Crystal; Case; Functional; Remark; Result
gaseous AlCl2(NEtMe); name: dichloro(ethylmethylamido)aluminium; G0W0@ωB97X-D3(BJ)//ωB97X-D3(BJ); not checked against measurements; "binding energy of occupied level 8, counted from the highest, with levels of like energy grouped 13.4 eV; binding energy of occupied level 9, counted from the highest, with levels of like energy grouped 14.2 eV; binding energy of occupied level 10, counted from the highest, with levels of like energy grouped 15.0 eV; binding energy of occupied level 11, counted from the highest, with levels of like energy grouped 15.2 eV; binding energy of occupied level 12, counted from the highest, with levels of like energy grouped 16.0 eV; binding energy of occupied level 13, counted from the highest, with levels of like energy grouped 16.8 eV"
gaseous In(iPr)3; name: triisopropylindium; G0W0@ωB97X-D3(BJ)//ωB97X-D3(BJ); not checked against measurements; "binding energy of occupied level 8, counted from the highest, with levels of like energy grouped 15.4 eV; binding energy of occupied level 9, counted from the highest, with levels of like energy grouped 18.5 eV; binding energy of occupied level 10, counted from the highest, with levels of like energy grouped 18.7 eV; binding energy of occupied level 11, counted from the highest, with levels of like energy grouped 22.0 eV; binding energy of occupied level 12, counted from the highest, with levels of like energy grouped 22.0 eV; binding energy of occupied level 13, counted from the highest, with levels of like energy grouped 23.2 eV"
gaseous Ga(CF3)3; name: tris(trifluoromethyl)gallium; G0W0@ωB97X-D3(BJ)//ωB97X-D3(BJ); not checked against measurements; "binding energy of occupied level 8, counted from the highest, with levels of like energy grouped 20.7 eV; binding energy of occupied level 9, counted from the highest, with levels of like energy grouped 23.8 eV; binding energy of occupied level 10, counted from the highest, with levels of like energy grouped 28.5 eV; binding energy of occupied level 11, counted from the highest, with levels of like energy grouped 38.4 eV; binding energy of occupied level 12, counted from the highest, with levels of like energy grouped 41.0 eV"
gaseous Mg(NHMe)2; name: bis(methylamido)magnesium; G0W0@ωB97X-D3(BJ)//ωB97X-D3(BJ); not checked against measurements; "binding energy of occupied level 8, counted from the highest, with levels of like energy grouped 15.4 eV; binding energy of occupied level 9, counted from the highest, with levels of like energy grouped 20.8 eV; binding energy of occupied level 10, counted from the highest, with levels of like energy grouped 25.9 eV"
gaseous InMe3(thf); name: trimethyl(tetrahydrofuran)indium; G0W0@ωB97X-D3(BJ)//ωB97X-D3(BJ); not checked against measurements; "binding energy of occupied level 8, counted from the highest, with levels of like energy grouped 13.2 eV; binding energy of occupied level 9, counted from the highest, with levels of like energy grouped 13.5 eV; binding energy of occupied level 10, counted from the highest, with levels of like energy grouped 14.8 eV; binding energy of occupied level 11, counted from the highest, with levels of like energy grouped 15.3 eV; binding energy of occupied level 12, counted from the highest, with levels of like energy grouped 16.2 eV; binding energy of occupied level 13, counted from the highest, with levels of like energy grouped 17.3 eV"
gaseous Te(OEt)2; name: diethoxotellurium; G0W0@ωB97X-D3(BJ)//ωB97X-D3(BJ); not checked against measurements; "binding energy of occupied level 8, counted from the highest, with levels of like energy grouped 15.2 eV; binding energy of occupied level 9, counted from the highest, with levels of like energy grouped 15.9 eV; binding energy of occupied level 10, counted from the highest, with levels of like energy grouped 15.9 eV; binding energy of occupied level 11, counted from the highest, with levels of like energy grouped 16.5 eV; binding energy of occupied level 12, counted from the highest, with levels of like energy grouped 19.1 eV; binding energy of occupied level 13, counted from the highest, with levels of like energy grouped 20.2 eV"